First-principles data

Within HSE06, N substituting for O (site 1 of 3) in ScLuAl2O6 (P-3m1) (1 in 18) is found to have a calculated largest gap near EF of 3.571 eV, a calculated gap between the highest occupied and lowest unoccupied levels of 1.319 eV, a M_tot per cell of 1 Bohr magnetons and a largest local spin magnetic moment μ_spin of 0.523 Bohr magnetons.
Within PBEsol, Pd_Ru (next to 8 Al and 2 Co) in Ru2CoCuAl8 intermetallic (P4/mmm, No. 123) (1 out of 8) (remark: doubtful: it includes the strain energy of another functional's geometry) is found to have an energy of substitution of 0.19 eV.
A two-dimensional structure of Fe2SSe (P4mm, No. 99) (3 ML) was studied in PBE+D3(BJ) (remark: doubtful), where its calculated band gap equals 0.00 eV.
Within LDA, rock-salt CsI is found to have a polycrystalline longitudinal sound velocity of 2.245 km/s, a transverse acoustic velocity vT in polycrystalline form of 1.114 km/s and a θD from elastic constants of 99.84 K. When CsI (CsCl structure, Pm-3m) is measured, the transverse speed of sound is 1.267 km/s (polycrystal, derived from elastic constants and density, VRH average). When CsI (CsCl type, Pm-3m) is measured, the longitudinal speed of sound is 2.225 km/s (286 K, Hill average of single-crystal elastic constants, ultrasonic pulse) and the Debye temperature is 120 K (calorimetric).
MgIn3 intermetallic (I4/mmm, No. 139) was studied in r2SCAN, where its DOS near EF (about ±0.4 eV) equals 0.419 states/eV per atom.
Within PBEsol, a (001) slab of MgAl intermetallic (P2/m, No. 10) (t_film = 22.7 Å) is found to have a nearest-neighbor distance averaged over all atoms of 2.870 Å, a film thickness t from the outermost nuclear positions of 20.14 Å and a minimum nearest-neighbour distance of 2.793 Å.
SnSiGe2 (R3m, No. 160) was studied in WC (remark: doubtful), where its DOS near EF (about ±0.2 eV) equals 0.042 states/eV per atom.
Within PBEsol, the lithium indium cobalt oxide Li3In2CoO6 (C2/m, No. 12) (remark: doubtful) is found to have an average electron effective mass of 2.05 m_0.
Within PET-MAD-S 1.6 (machine-learned potential), a neutral Sn vacancy in a sheet of ZrSnSe4 (36-atom cell, from the pure elements) is found to have an E_f of 3.16 eV.
P substituting for Si (next to 4 C) in SiC (Pmma) (1 in 16) was studied in PBEsol, where its energy of substitution equals 1.50 eV.
Within PW91, a (010) slab of iridium platinum silicide IrPtSi2 (P21/m, No. 11) (t_film = 3.6 Å) (remark: doubtful: it includes the strain energy of another functional's geometry) is found to have a surface energy of 1.33 J m⁻².
Within PBE, Al6P3Sb2As (C2, No. 5) is found to have a ρ_calc of 3.287 g/cm³, a nearest-neighbor distance averaged over all atoms of 2.463 Å, an a of 12.93 Å, a b-axis lattice constant of 5.770 Å, a lattice parameter c of 8.185 Å and an interaxial angle β in the conventional cell of 108.6 deg.